{"compound": "Co", "space_group": "P63/mmc", "system": "free-standing 1.19 nm thick (0001) film, 6 atomic layers, 300 K, current along [11-20], by projection on atomic spheres", "method": "PBEsol", "remark": "a lower magnetic state may have been missed", "relative contribution of atomic layer 1 from the top to the ballistic conductance [%]": 18.6, "relative contribution of atomic layer 2 from the top to the ballistic conductance [%]": 14.3, "relative contribution of atomic layer 3 from the top to the ballistic conductance [%]": 17.2}
{"compound": "amorphous phase of In-Ga-Zn-O with 5:1:3 cation stoichiometry", "system": "O atom (bonded to 3 In and 1 Zn; 3.77 Å from the defect) at an O vacancy holding one H (charge -1; as H on metal; the missing O was bonded to 1 Ga and 2 Zn; nearest metals In at 1.6 Å, In at 1.8 Å, Zn at 1.9 Å, Zn at 3.5 Å and In at 3.6 Å)", "method": "r²SCAN", "remark": "such values missed their lab check; a learned potential made the glass; it may ionize in a larger cell; metals trap two of the electrons, and in HSE06 such forms are almost never as stable as charge +1", "¹⁷O quadrupolar coupling constant C_Q [MHz]": 1.22, "EFG asymmetry parameter η": 0.05}
{"compound": "hafnium oxide", "space_group": "Pca2₁", "system": "interstitial silicon", "method": "HSE06", "remark": "a lower state may be missing; the guest may have taken a host atom's site; this method missed its lab check", "lowest stable defect charge state [e]": -4}
{"compound": "diamond cubic silicon", "system": "interstitial carbon neighboring a germanium substitutional, charge +1, spin 1/2, about Cs symmetry, nucleus: C with 3 Si at 1.77 to 1.85 Å, part of the defect and with the most spin", "method": "HSE06", "remark": "sensitive to the k-mesh", "spin density integrated over the atom's Voronoi cell [electrons]": 0.566, "l = 0 projected spin population in the atom's PAW sphere [electrons]": 0.018, "PAW-sphere p spin population of the atom [electrons]": 0.286}
{"compound": "polar o-ZrO₂ co-doped on the cation sublattice with La (6.25%) and Ta (6.25%)", "system": "(001) film, ε_xx = ε_yy = +2%, single SQS cell (Zr₂₈La₂Ta₂O₆₄)", "method": "r²SCAN+rVV10", "remark": "not checked against measurements", "mean strain-clamped static permittivity, electronic plus ionic": 30.4, "out-of-plane static dielectric constant at fixed strain": 32.3, "mean optical dielectric constant": 5.05, "long-axis (a) static dielectric constant, strain-clamped": 23.5, "clamped static relative permittivity along b": 35.4, "ε_cc(0) at fixed strain, c being the polar axis": 32.3}
{"compound": "niobium", "space_group": "Im3̄m", "system": "free-standing 0.49 nm diameter [111] nanowire, 3 atoms per unit cell", "method": "PBEsol on rescaled r²SCAN geometries", "remark": "not checked against measurements", "per-atom excess energy E_exc vs. bulk (0 K) [eV per atom]": 2.470, "excess energy per unit nominal surface area at 0 K [J m-2]": 2.72}
{"compound": "reaction of adsorbed cyclo[C(CHC)CCCHCHCH] with adsorbed O to adsorbed cyclo[C(CC)CCCHCHCH] and OH on Mo(321)", "method": "harmonic transition-state theory on optB88-vdW//rev-vdW-DF2", "remark": "the same calculation in rev-vdW-DF2 missed its lab check on barriers", "log₁₀(k_1/s⁻¹), forward step, per site with θ = 1 for each adsorbed reactant, T = 200 °C": -5.0, "log₁₀(k_1/s⁻¹), forward step, per site with θ = 1 for each adsorbed reactant, T = 300 °C": -1.8, "log₁₀(k_1/s⁻¹), forward step, per site with θ = 1 for each adsorbed reactant, T = 400 °C": 0.4, "log10 of the reverse rate coefficient in s⁻¹ per surface site at 300 °C, for unit coverages of the reacting species": 3.0}
{"compound": "gaseous Sc(OH)3", "system": "name: trihydroxoscandium", "method": "binary-encounter-Bethe (BEB) theory on Hartree-Fock orbitals with an ωB97M-V threshold", "remark": "not checked against measurements; Hartree-Fock's electronic state may differ from DFT's", "electron-impact total ionization cross section (TICS) at 12 eV [Å²]": 0.0906, "electron-impact total ionization cross section (TICS) at 15 eV [Å²]": 0.857, "electron-impact total ionization cross section (TICS) at 20 eV [Å²]": 2.57, "electron-impact total ionization cross section (TICS) at 30 eV [Å²]": 5.21, "electron-impact total ionization cross section (TICS) at 50 eV [Å²]": 7.66, "electron-impact total ionization cross section (TICS) at 70 eV [Å²]": 8.55}
{"compound": "germanium", "space_group": "Fd3̄m", "system": "P on Ge's site at the intrinsic stacking fault on (111), charge state +1", "method": "HSE06 on r²SCAN geometries (VASP)", "remark": "not checked against measurements", "segregation energy at the site closest to the fault plane (negative = bound) [eV]": -0.021}
{"compound": "pristine RuAl(110)", "system": "C atom (bonded to H, O and 2 C) of intact adsorbed iPrOH, coverage = 1.00/nm2", "method": "r²SCAN+rVV10", "C–H bond length [Å]": 1.10, "C–O bond length [Å]": 1.46, "length of the C–C bond [Å]": 1.51, "height z (z = 0 at the top heavy atom of the adsorbate-free surface) [Å]": 3.2}
{"compound": "gas-phase dissociative ionization e⁻ + InMe(OSiMe3) → InMe⁺ + OSiMe3 + 2 e⁻", "method": "PBE0-D3(BJ)//ωB97X-D3(BJ)", "remark": "not checked against measurements", "0 K thermochemical threshold energy [eV]": 9.89}
{"compound": "the gas-phase dissociative ionization e⁻ + (SiMeCl2)2 → CH3SiCl2SiCl2CH2⁺ (rearranged) + H + 2 e⁻", "system": "parent molecule: 1,1,2,2-tetrachloro-1,2-dimethyldisilane", "method": "ωB97M-V//ωB97X-D3(BJ)", "remark": "not checked against measurements", "0 K thermochemical threshold energy [eV]": 9.99}
{"compound": "beta-silicon nitride", "space_group": "P6₃/m", "system": "interstitial carbon, charge 0, spin 1, about Cs symmetry, nucleus: N with 3 Si at 1.71 to 1.73 Å, 3.92 Å from the atom with the most spin", "method": "r²SCAN on HSE06 geometries", "remark": "in a test radical the isotropic part was over 25% off the all-electron value", "¹⁴N Fermi contact hyperfine constant [MHz]": 2.79, "b(¹⁴N) in A∥ = a + 2b [MHz]": 0.47}
{"compound": "rearranged form of amorphous InGaZnO4 with OH, after adsorbing 5.2 HCl per nm²", "system": "reaction HCl(g) → HCl(surface, split or whole), 1.16 nm² cell", "method": "r²SCAN+rVV10", "remark": "not checked against measurements; a rebuilt layer, which a real surface needn't reach; one patch of a glass that a learned potential made", "cumulative average reaction energy up to this coverage, starting from zero [eV]": -1.53, "mean ΔE_rxn from 3.4 nm⁻² up to this coverage [eV]": -1.17}
{"compound": "gaseous IrBr(CO)3", "system": "name: bromotricarbonyliridium", "method": "ωB97X-D3(BJ)", "r(Ir-Br) [Å]": 2.454, "minimum center–ligand bond length r(Ir–C) [Å]": 1.866, "longest Ir(center)–C(ligand) distance [Å]": 1.946, "min ∠Br-Ir-C [degrees]": 87, "∠(Br–Ir–C)_max [degrees]": 180, "smallest C–Ir–C bond angle [degrees]": 93}
{"compound": "F_O in amorphous In-Zn oxide (In:Zn = 1:3)", "system": "O site originally coordinated by two Zn at 1.92 and 2.15 Å and two In at 2.17 and 2.43 Å", "method": "HSE06", "remark": "a learned potential made the glass; not checked against measurements; one site in one model", "reaction energy for filling the oxygen vacancy with ½F₂ (charge state 0 → +1, Fermi level at the CBM, negative if favorable) [eV]": -4.48, "reaction energy for filling the oxygen vacancy with ½F₂ (charge state +2 → +1, Fermi level at the CBM, negative if favorable) [eV]": -4.35}
{"compound": "loss of one H atom from adsorbed CNH₂ to the Co/Si-terminated CoSi(100) surface, leaving CNH* and H*", "method": "harmonic transition-state theory on RPBE//rev-vdW-DF2", "log10 of the rate constant of the forward reaction in s⁻¹ at 200 °C": 6.0, "log10 of the rate constant of the forward reaction in s⁻¹ at 300 °C": 7.3, "log10 of the rate constant of the forward reaction in s⁻¹ at 400 °C": 8.2, "log10 of the reverse rate coefficient in s⁻¹ per surface site at 300 °C, for unit coverages of the reacting species": 2.4}
{"compound": "single Fe atom on unsupported 1H-phase WSe₂ monolayer with a pore left by removing one W and its full shell of six Se", "system": "adsorption configuration, supercell of 74 atoms excluding the adatom", "method": "HSE06+rVV10 on r²SCAN+rVV10 geometries", "HOMO energy relative to the vacuum level on the atom's side [eV]": -5.50, "LUMO energy relative to the vacuum level on the atom's side [eV]": -5.00}
{"compound": "wurtzite AlN with 4.17% B on the cation sublattice", "system": "(0001) film, ε_xx = ε_yy = -3%, single SQS cell (Al₄₆B₂N₄₈)", "method": "PBEsol", "remark": "not checked against measurements", "lattice constant a [Å]": 2.998, "unit-cell dimension along the c axis [Å]": 5.033}
{"compound": "gaseous SiCl(NH2)2⁺", "system": "singlet, cation of: diamidochlorosilicon", "method": "ωB97X-D3(BJ)", "zero-point energy [eV]": 1.528, "lowest harmonic vibrational frequency [cm-1]": 227, "largest harmonic wavenumber [cm-1]": 3672}
{"compound": "amorphous gallium-zinc oxide (5:1 Ga:Zn)", "system": "Ga atom (neighbours O at 1.81, 1.84, 1.86 and 1.87 Å; nearest metal Ga at 3.05 Å; 2.39 Å from the defect) at interstitial H (charge 0; as H on metal; nearest metals Ga at 2.0 Å, Ga at 2.4 Å, Ga at 2.9 Å, Ga at 3.0 Å and Ga at 3.0 Å)", "method": "HSE06 on r²SCAN geometries", "remark": "a learned potential made the glass; this form is never the stable one in HSE06", "site-projected s spin magnetisation (PAW sphere) [electrons]": -0.002, "atomic p spin population (PAW sphere) [electrons]": -0.004, "d contribution to the atomic spin moment inside the PAW sphere [electrons]": -0.001}
{"compound": "clean (0001) facet of Ru", "system": "tricarbonyl(trimethylenemethane)ruthenium adsorbed on a full inhibitor layer of 1,2,4-triazole (bound by triazole → C2H3N3*; 3.8 per nm²), less one molecule per cell,, 1.57 nm² periodic slab model", "method": "r²SCAN+rVV10", "remark": "not checked against measurements; it binds more strongly between the inhibitors", "adsorption energy of the intact molecule, negative when bound [eV]": -0.86}
{"compound": "product complex of the gas-phase reaction Hf(CH3O)(MeCp)2(CH3) + HOSiH2OSiH2OH → Hf(OSiH2OSiH2OH)(MeCp)2(CH3) + CH3OH", "system": "singlet; second reactant: a molecular model of a pair of neighbouring silanols; surface modeled: silica", "method": "PW6B95-D3(BJ)//ωB97X-D3(BJ)", "remark": "not checked against measurements", "298 K enthalpy referenced to the isolated reactants [kJ/mol]": -81.5}
{"compound": "gas-phase abstraction Ru(EtCp)2 + OH → Ru(cyclo[C(CHCH3)CHCHCHCH])(EtCp) + H2O", "method": "PW6B95-D3(BJ)//ωB97X-D3(BJ)", "remark": "the same calculation in ωB97M-V missed its lab check on transition metals' reaction enthalpies", "enthalpy change of the reaction at 298 K [kJ/mol]": -117.7}
{"compound": "amorphous phase of In-Ga-Zn-O with 10:1:1 cation stoichiometry", "system": "In atom (bonded to 6 O at 2.10 to 2.46 Å), pristine, quenched model 1", "method": "r²SCAN", "remark": "such values missed their lab check, which had only other elements; a learned potential made the glass; the sign means little, as η is near 1", "¹¹⁵In NQCC (C_Q) [MHz]": 188, "EFG asymmetry parameter η": 0.92}
{"compound": "[In(CH₃N₅)(OH)(H₂O)₄]²⁺(aq) ⇌ [In(CH₃N₅)(OH)₂(H₂O)₃]⁺(aq) + H⁺(aq)", "system": "ligand, in any protonation state: 5-aminotetrazolate", "method": "PBE0-D3(BJ)/SMD//B3LYP-D4 with no outer waters and a literature proton hydration energy", "remark": "the same calculation in ωB97M-V/SMD missed its lab check; the method's mean absolute error on like measurements is 4.1 log units", "acidity constant pK_a at 25 °C": 5.2}
{"compound": "SiO₂(0001) (α-quartz) with a surface hydroxyl density of 9.7 nm⁻² in the form of geminal silanols", "system": "etch step (*O)2Si(OH)2 + SF4(g) → (*O)2SiF(OH) + SF3(OH)(g) (SF4 replacing OH), in-plane supercell area: 1.44 nm2", "method": "transition-state theory on HSE06-D3(BJ)//r²SCAN+rVV10", "remark": "r2SCAN+rVV10 missed its lab check on barriers", "base-10 logarithm of the forward rate per unoccupied site in s⁻¹, from the gas at 1 Torr, 25 °C": -12.8, "base-10 logarithm of the forward rate per unoccupied site in s⁻¹, from the gas at 1 Torr, 250 °C": -7.2, "base-10 logarithm of the forward rate per unoccupied site in s⁻¹, from the gas at 1 Torr, 600 °C": -4.1, "common logarithm of the elementary-step rate constant in s⁻¹ at 25 °C, referenced to the adsorbed state": -5.4, "common logarithm of the elementary-step rate constant in s⁻¹ at 250 °C, referenced to the adsorbed state": 1.6, "common logarithm of the elementary-step rate constant in s⁻¹ at 600 °C, referenced to the adsorbed state": 5.3}
{"compound": "interstitial H in non-crystalline In-Zn oxide of metal ratio In:Zn = 1:2", "system": "per-site values, averaged", "method": "HISS", "remark": "a learned potential made the glass; not checked against measurements; in r2SCAN it would probably ionise first at some sites; a larger cell would probably lower r2SCAN's barrier at some sites", "E_a,min of a single metal-to-metal H hop, q = -1 [eV]": 0.77}
{"compound": "cubic gallium arsenide", "system": "gold dopant on a gallium site, -2 charge state, 1 × 10²⁰ defects per cm³, excluding phonon scattering by free carriers", "method": "PBEsol (partly with r²SCAN force constants) + T-matrix and Boltzmann transport", "remark": "the same calculation in r2SCAN missed its lab check on dopants that give free carriers; the defect's scattering is probably a little low; from a small supercell, whose images affect the defect strongly", "lattice thermal conductivity κ_L at room temperature for a boundary mean free path of 20 nm [W/mK]": 4.77, "lattice thermal conductivity κ_L at room temperature for a boundary mean free path of 100 nm [W/mK]": 8.83, "lattice thermal conductivity κ_L at room temperature for a boundary mean free path of 1000 nm [W/mK]": 13.7}
{"compound": "cluster of 3 Mo atoms on the clean (100) surface of distorted cubic TaN", "system": "most stable structure located, not reacted with the substrate", "method": "r²SCAN+rVV10", "remark": "this method missed its lab check; rests on an intact structure that is metastable against reacting with the surface; the slab's magnetism may be an artefact; a soft, vacancy-free slab, unlike the real crystal", "per-atom dissociation energy of the supported cluster into isolated adatoms [eV]": 1.03, "E_form per atom (vs. bulk metal) [eV]": 2.12, "energy released per atom on forming the adsorbed cluster from free gas-phase atoms (positive if exothermic) [eV]": 3.86}
{"compound": "Ni + Tl system (two neutral atoms in free space)", "system": "lowest state found, impact parameter b = 0, vs. E_cm", "method": "scalar-relativistic MP2", "remark": "not checked against measurements; lacks spin-orbit coupling, which matters here; less sure, as one determinant describes the pair poorly; far from CCSD(T), as second order isn't enough", "distance of closest approach r_0 at E = 10 eV [Å]": 1.589}
{"compound": "4H-SiC", "space_group": "P63mc", "system": "interstitial Fe, net spin 1 μB at charge -1 and 0 μB at charge -2", "method": "DD-r²SCAN", "generalized coordinate change ΔQ, charge states -1/-2 [amu^½ Å]": 0.77, "largest shift in atomic position between the relaxed -1 and -2 charge states [Å]": 0.06}